Q: What does PBEsol on HSE06 geometries give for a P_N-Mn_Ga pair in wurtzite GaN (space group P63mc, no. 186) (charge 0, spin 2, about C3v symmetry, nucleus: Ga with 4 N at 1.94 to 2.01 Å, 4.65 Å from the atom with the most spin) (remark: the isotropic part lacks core polarization)?
A: The ⁶⁹Ga isotropic hyperfine coupling is 2.76 MHz and the dipolar hyperfine coupling T(⁶⁹Ga) (A∥ = A_iso + 2T) is 0.20 MHz.